When an O atom (bonded to 2 In and 1 Zn; 3.46 Å from the defect) at interstitial H (charge +1; as a hydroxyl; nearest metals Zn at 2.4 Å, In at 2.5 Å, Zn at 2.5 Å, In at 2.9 Å and Zn at 3.1 Å) in amorphous In-Zn oxide (In:Zn = 2:1) is calculated with DFT-r2SCAN (remark: not checked against measurements; a learned potential made the glass; without the cell's charged background, about 0.2 eV higher per unit of positive charge; with the core hole its sign may differ), the O 1s XPS binding energy shift (initial-state approximation) referenced to the mean of all O sites in the defect-free film is -0.45 eV and the defect-induced initial-state shift in the O 1s binding energy of the same atom is 0.25 eV.